DFT results

Formula & Theory & Remark & Intrinsic activation energy of the surface step, from the adsorbed reactant [eV] \\
\hline
scission of surface-bound Ru(CO)$_2$ into surface-bound Ru(CO) and CO on Ru(10$\bar{1}$5) & RPBE//rev-vdW-DF2 & the top lies below the separated reactants or products & 0.01 \\